Calculated properties

| compound | case | theory | remark | transition level above the valence band top at -2% biaxial strain in the (001) plane (+1/0) [eV] | transition level above the valence band top at -1% strain under uniaxial stress along [100] in the most favourable orientation (+1/0) [eV] |
|---|---|---|---|---|---|
| 4H-carborundum | silicon-site scandium adjacent to a silicon-on-carbon antisite defect, lowest-energy structure taken separately for each charge | HSE06 | its two charges lie on unlike sites or axes; not checked against measurements | 1.802 | 1.146 |